hafnium nitride (HfN) (#225), in shear on (001) along [110], other stresses relaxed; r2SCAN meta-GGA; shortest Hf–N bond length at peak stress among bonds present in the unstrained crystal 2.24 angstrom; largest separation of initially neighbouring hafnium and nitrogen atoms at the highest stress reached 2.43 angstrom